Calculated properties

vdW-DF-cx predicts that a (100) film of IrNi4 (film thickness ~8 Å, {310}-oriented with respect to the parent cubic axes, Fe in place of the outermost Ni) has an electronic density of states near the Fermi level (within about 0.2 eV) of 1.466 states/eV per atom, an electron spin polarization in an energy window around EF of -16.02 % and a max. atomic spin moment ms of 3.207 Bohr magnetons.
PBEsol predicts that YPt2Ge2 (space group #129) has an electronic density of states near the Fermi level (within about 0.2 eV) of 0.550 states/eV per atom.
PBEsol predicts that the (100) face of ruthenia (RuO2) (space group #136) (film 11.2 angstroms in thickness) has an electronic density of states near the Fermi level (within about 0.2 eV) of 0.588 states/eV per atom.
SOGGA predicts that Ru4Ni (space group #71) has an electronic density of states near the Fermi level (within about 0.2 eV) of 0.973 states/eV per atom.
r²SCAN predicts that Y2FeGa6 (111) (space group #225) (film 19.8 angstroms in thickness) has an electronic density of states near the Fermi level (within about 0.2 eV) of 0.320 states/eV per atom, an electron spin polarization in an energy window around EF of -14.24 % and a max. atomic spin moment ms of 2.645 Bohr magnetons.
PBEsol predicts that the (110) surface of Ti3Fe2Pd (space group P4/mmm) (6.1 Å film) has an electronic density of states near the Fermi level (within about 0.2 eV) of 0.934 states/eV per atom.
r2SCAN+SOC gives Hf6In2N (0001) (space group #164) (film 10.2 angstroms in thickness) an electronic density of states near the Fermi level (within about 0.2 eV) of 1.127 states/eV per atom.
TM predicts that Sc4BBr3Cl2 (010) (space group #12) (film 7.2 angstroms in thickness) has an electronic density of states near the Fermi level (within about 0.2 eV) of 0.613 states/eV per atom.
PBEsol gives CaAuGa (100) (space group #44) (film 6.7 angstroms in thickness) an electronic density of states near the Fermi level (within about 0.2 eV) of 0.698 states/eV per atom.
r²SCAN gives the (101) surface of SrSc2In3 (space group P4/mmm) (13.8 Å film) an electronic density of states near the Fermi level (within about 0.2 eV) of 0.652 states/eV per atom.
HSE06 gives Sc2ZnAl3 (10-10) (space group #194) (film 4.6 angstroms in thickness) (remark: doubtful) an electronic density of states near the Fermi level (within about 0.2 eV) of 0.749 states/eV per atom.
LDA predicts that Zr3TiAs4 (space group #156) has an electronic density of states near the Fermi level (within about 0.2 eV) of 0.366 states/eV per atom.
HSE06 gives TiAgIn (11-20) (space group #194) (film 4.6 angstroms in thickness) an electronic density of states near the Fermi level (within about 0.2 eV) of 0.709 states/eV per atom.
LDA predicts that RuIrCuAl (110) (space group #99) (film 8.1 angstroms in thickness) has an electronic density of states near the Fermi level (within about 0.2 eV) of 0.838 states/eV per atom.
r²SCAN predicts that Ba2Au5Ga (100) (space group #107) (film 9.8 angstroms in thickness) has an electronic density of states near the Fermi level (within about 0.2 eV) of 0.377 states/eV per atom.
LDA gives Mn2Ag2AlS6 (010) (space group #12) (film 5.1 angstroms in thickness) an electronic density of states near the Fermi level (within about 0.2 eV) of 0.466 states/eV per atom, an electron spin polarization in an energy window around EF of 12.27 % and a max. atomic spin moment ms of 3.436 Bohr magnetons.
LDA predicts that Ca3Mg2Al (110) (space group #123) (film 10.8 angstroms in thickness) has an electronic density of states near the Fermi level (within about 0.2 eV) of 0.861 states/eV per atom.
vdW-DF-cx gives the (10-10) surface of Sc3RuAl3Sn2 (space group P-62m) (18.0 Å film) an electronic density of states near the Fermi level (within about 0.2 eV) of 0.436 states/eV per atom.
PBEsol predicts that a (10-10) film of Sc3Ir2In3 (~13 Å thick, indexed on the ordered crystal's axes) has an electronic density of states near the Fermi level (within about 0.2 eV) of 0.656 states/eV per atom.
rMS-RPBEl gives Mg5Zr4 (101) (space group #139) (film 7.6 angstroms in thickness) an electronic density of states near the Fermi level (within about 0.2 eV) of 1.053 states/eV per atom.
r²SCAN predicts that SrIrSi (space group P4/nmm) has an electronic density of states near the Fermi level (within about 0.2 eV) of 0.463 states/eV per atom.
r²SCAN gives the (101) surface of Zr2MoGe2 (space group P4/mbm) (9.9 Å film) an electronic density of states near the Fermi level (within about 0.2 eV) of 0.580 states/eV per atom.
TASK predicts that Ca2Al3 (100) (space group #43) (film 5.1 angstroms in thickness) has an electronic density of states near the Fermi level (within about 0.2 eV) of 0.384 states/eV per atom.
r2SCAN+rVV10 gives the (010) surface of HfCrSi (space group Pnma) (3.4 Å film) an electronic density of states near the Fermi level (within about 0.2 eV) of 0.484 states/eV per atom.
BEEF-vdW predicts that La3Cu2Sn2 (space group Immm) has an electronic density of states near the Fermi level (within about 0.2 eV) of 1.030 states/eV per atom and a max. atomic spin moment ms of 0.000 Bohr magnetons.
PBEsol gives Ni6GeTe2 (100) (space group #107) (film 7.4 angstroms in thickness) an electronic density of states near the Fermi level (within about 0.2 eV) of 0.877 states/eV per atom.
r²SCAN predicts that Co4Pt3Pd2Ni (110) (space group #123) (film 5.6 angstroms in thickness) has an electronic density of states near the Fermi level (within about 0.2 eV) of 0.947 states/eV per atom, an electron spin polarization in an energy window around EF of -69.44 % and a max. atomic spin moment ms of 2.271 Bohr magnetons.
PBEsol gives Ca2Pt2Cd (space group #71) an electronic density of states near the Fermi level (within about 0.2 eV) of 0.412 states/eV per atom.
PBEsol predicts that Rh2B (001) (space group #58) (film 6.3 angstroms in thickness) has an electronic density of states near the Fermi level (within about 0.2 eV) of 1.014 states/eV per atom.
PBEsol predicts that the (100) surface of Au3Sn2 (space group Fdd2) (8.6 Å film) has an electronic density of states near the Fermi level (within about 0.2 eV) of 0.350 states/eV per atom.
PBEsol predicts that a (11-20) film of BaPdAs (about 9 Å thick, with Pt for the outermost Pd) has an electronic density of states near the Fermi level (within about 0.2 eV) of 0.826 states/eV per atom.
r2SCAN+rVV10+SOC predicts that TiW3 (0001) (space group #166) (film 3.7 angstroms in thickness) (remark: doubtful) has an electronic density of states near the Fermi level (within about 0.2 eV) of 0.900 states/eV per atom.